Simulation summary

| crystal | symmetry | case | functional | remark | result |
|---|---|---|---|---|---|
| Ni2Si | Pnma | interstitial Br, Br takes a site of Si and pushes that atom out, under 1 bar each of HBr and H2, if no compound forms | DFT-r2SCAN | not checked against measurements; the whole cell distorts with the interstitial, so it may depend much on the cell's size; the small cell strains the interstitial, raising its energy | log10 of the solubility in Br atoms per host atom (100 °C) -114.9; log10 of the solubility in Br atoms per host atom (400 °C) -66.0; log10 of the solubility in Br atoms per host atom (800 °C) -43.2 |
| supported Ni_5 cluster on bare TiC(100) | - | most stable configuration found, no reaction with the surface | RPBE | the same calculation in r2SCAN+rVV10 missed its lab check | binding energy per atom against isolated adatoms (positive if bound) 0.67 eV; energy to detach one atom as an isolated adatom 0.96 eV; energy per atom relative to the bulk metal 0.63 eV; binding energy per atom against free atoms (positive if bound) 3.50 eV; energy to split into adsorbed clusters of 3 and 2 atoms 1.50 eV |
| BN | F-43m | C on B's site next to C on N's site, charge +1, spin 1/2, about Cs symmetry, nucleus: N with 4 B at 1.53 to 1.58 Å, 2.65 Å from the atom with the most spin | r²SCAN on HSE06 geometries | in a test radical the isotropic part was over 25% off the all-electron value | isotropic ¹⁴N hyperfine coupling a 2.31 MHz; axial ¹⁴N hyperfine coupling b (A∥ = a + 2b) 2.00 MHz |
| shorted capacitor of polar (Pca21) Hf0.5Zr0.5O2 (001) on Ti-ended TiN(111) and under Al(111) | - | 8 cation planes thick, ordered alloy, rock-salt TiN and fcc Al strained to fit the film, abrupt single-domain model, polarization counted from cubic fluorite, polarized away from the top interface | LDA on r²SCAN+rVV10 geometries | not checked against measurements; the top electrode is strained by up to 6.9%; an electrode reconstructed; the film became distorted at an interface | out-of-plane electric field in the film (negative if it opposes the polarization) -4.2 MV/cm |
| Si2H6(ads) → SiH3SiH2(ads) + H(ads) on Ru(0001) at a F precoverage of 11.8 nm⁻² | - | lateral cell area: 1.02 nm² | r²SCAN+rVV10//rev-vdW-DF2 | not checked against measurements; it may split as it lands; an adsorbed state may be short-lived | reaction energy (each species adsorbed separately) -0.33 eV |
| Ni | - | V_Ni–Ta_Ni pair, in the lowest-energy configuration along its migration path | RPBE | this method missed its lab check | relaxation volume 1.7 Å³ |
| GaN | - | V_Ga–Be_Ga pair, spin state with total moment 2 μB for defect charge +2 and 1 μB for defect charge +1 | DFT-HSE06 | the same atoms are lower as another defect | transition level above valence band (+2/+1) 0.57 eV; transition level below conduction band (+2/+1) 2.64 eV |
| 1.4×10²¹ cm⁻³ C-doped GaAlAs2 (P-4m2 host, As-site dopant fraction 6.25%) | - | long-range-ordered alloy, regularly spaced neutral dopants, constrained to the pristine r2SCAN cell, no SO coupling | HSE06 on r²SCAN geometries | not checked against measurements | energy of the conduction valley at Γ relative to the band edge (undoped host) 0.049 eV; change on doping in the energy of the conduction valley at Γ relative to the band edge -0.122 eV; energy of the conduction valley at 0.94 of the way from Γ to M relative to the band edge (undoped host) 0.254 eV; change on doping in the energy of the conduction valley at 0.94 of the way from Γ to M relative to the band edge 0.050 eV |
| Ti adatom on bare RuAl(110) | - | - | r²SCAN+rVV10 | this method missed its lab check on barriers; the program warned about an electronic state; the slab's magnetism may be an artefact | hopping diffusion barrier in the easiest direction 1.139 eV; hopping diffusion barrier in the second easiest direction 1.255 eV |
| 2H-phase MoS2 (P63/mmc) with 2.08% Sb-for-S substitution (dopant concentration 7.7×10²⁰ cm⁻³) | - | ordered uncharged dopants in a bulk layered crystal, r2SCAN+rVV10-optimized lattice of the undoped material, spin-orbit effects ignored | r²SCAN on r²SCAN+rVV10 geometries | the same calculation in HSE06 missed its lab check | optical effective mass of the holes 1.00 m_e; unscreened plasma energy 1.03 eV |
| I atom transfer from adsorbed SiClI to the Si-terminated Mo5Si3(110) surface, leaving SiCl* | - | - | RPBE//rev-vdW-DF2 | - | activation barrier from the adsorbed reactant 0.34 eV |
| EtOH adsorbed on bare tetragonal SrTiO3(001), TiO2-ended | - | coverage 0.83 per nm², intact | HSE06-D3//r²SCAN+rVV10 | the real surface's reconstruction is left out | adsorption energy (negative if bound) -1.27 eV |
| a-InGaZnO (In:Ga:Zn = 1:4:1) | - | Zn atom (bonded to 5 O at 1.91 to 2.29 Å), melt-quench model no. 3, without defects | r²SCAN with semicore states | such values missed their lab check; a learned potential made the glass | quadrupole coupling C_Q of ⁶⁷Zn 17.7 MHz |
| a-InGaZnO (In:Ga:Zn = 2:1:1) | - | O atom (bonded to 3 In; 3.58 Å from the defect) at an O vacancy with one H 2.9 Å away (charge -1; as H on metal; the missing O was bonded to 2 In, 1 Ga and 1 Zn; the metals nearest to the vacant site are Ga at 1.6 Å, In at 1.9 Å, Zn at 2.3 Å, In at 2.3 Å and Zn at 3.0 Å) | LAK on r²SCAN geometries | such values missed their lab check; a learned potential made the glass; it may ionize in a larger cell; metals trap two of the electrons, and in HSE06 such forms are almost never as stable as charge +1 | quadrupole coupling C_Q of ¹⁷O 3.72 MHz |
| hydroxylated (001) face of anatase-phase TiO2 bearing 4.7 terminal OH groups per square nanometer | - | Ti atom (in Br3Ti; bonded to 3 Br, and to 2 O of the surface) of the adsorbed product of the step O-H* + TiBr4 → O-TiBr3* + HBr, coverage = 0.78/nm2 | r²SCAN+rVV10 | the real surface's full reconstruction is left out; the product may have lower forms | shortest bond length Ti-Br 2.36 Å; longest bond length Ti-Br 2.49 Å; shortest bond length Ti-O (to the surface) 1.80 Å; longest bond length Ti-O (to the surface) 2.09 Å; height above the adsorbate-free surface's top heavy atom 1.2 Å |
| amorphous In-Ga oxide (In:Ga = 1:1) | - | O atom (neighbours Ga at 1.87 Å (which has 4 O), Ga at 1.99 Å (5 O), In at 2.06 Å (4 O); 3.91 Å from the defect) at an O vacancy (charge 0; the missing O was bonded to 3 Ga; nearest metals Ga at 1.4 Å, Ga at 1.9 Å, Ga at 2.3 Å, In at 3.4 Å and Ga at 3.7 Å) | r²SCAN with a full core hole | such values missed their lab check; a learned potential made the glass | shift of the onset of the O K-edge absorption (relative to the same atom without the defect) -0.38 eV; shift of the centroid of the O K-edge absorption (relative to the same atom without the defect) 0.30 eV |